First-principles data

## Pt1 Sb1 Si1 in #61
HSE06+D3 results
magnetization M: 0.0 Bohr magnetons per atom

## As1 Nd1 O1 Zn1 in #129
DFT-HSE06 results
remark: 4f moments left out
magnetization M: 0.0 Bohr magnetons per atom

## Al2 N1 Ta3 in #213
DFT-r2SCAN results
magnetization M: 0.0 Bohr magnetons per atom

## InTeS2 in R-3m
r²SCAN+rVV10 results
magnetization M: 0.0 Bohr magnetons per atom